Computed values

A two-dimensional structure of tolbachite (copper(II) chloride) [C2/m] (thickness of 2 layers) was studied in rev-vdW-DF2, where its E_vac − EF equals 6.7 eV.

A (110) film of VNi5 (about 9 Å thick ({311} on the underlying cubic axes), with Co for the outermost Ni) was studied in DFT (PBEsol) (remark: doubtful), where its E_vac − EF equals 4.7 eV.

Within optPBE-vdW, a two-dimensional structure of TlRuOCl4 [C2/m] (1 monolayer) (remark: doubtful) is found to have an E_vac − EF of 6.8 eV.

Within hybrid DFT (HSE06), the ZnRh3La2 (10-10) surface [P63/mmc] (thickness t = 14.5 Å) is found to have an E_vac − EF of 2.8 eV.

Within SCAN+rVV10, the Ir2SrSi2 (1 0 0) surface [P4/nmm] (thickness t = 6.2 Å) is found to have an E_vac − EF of 3.9 eV.

the Pd3Np (0001) surface [P63/mmc] (thickness t = 16.5 Å) was studied in DFT (LDA), where its E_vac − EF equals 4.2 eV.

Within BEEF-vdW, a (010)-oriented film of PdTi (thickness ≈ 11 Å, indices referred to the ordered cell) is found to have an E_vac − EF of 4.3 eV.

A (001)-oriented film of NiTi3 (~8 Å thick, outermost Ni replaced by Cu) was studied in DFT (r2SCAN), where its E_vac − EF equals 4.0 eV.

Within HSEsol, the Al3PdSr (1 0 0) surface [I4mm] (thickness t = 10.8 Å) is found to have an E_vac − EF of 3.8 eV.

Within DFT (r2SCAN), the phi-In2Ag (1 0 0) surface [I4/mcm] (thickness t = 10.2 Å) is found to have an E_vac − EF of 3.9 eV.

Within hybrid DFT (HSE06), the MoW9Ta2 (10-10) surface [P-3m1] (thickness t = 3.9 Å) is found to have an E_vac − EF of 4.3 eV.

Within hybrid DFT (HSE06), the Cu2Ni3Co (1 0 0) surface [Pmn21] (thickness t = 4.9 Å) (remark: doubtful) is found to have an E_vac − EF of 4.2 eV.